First-principles data

Within DFT (PBEsol), PtLaSi [I4<sub>1</sub>md, no. 109] ((001) biaxial strain, ε = -1.5%) is found to have a lowest optical phonon at the zone centre (negative if imaginary) of 72.90 cm⁻¹.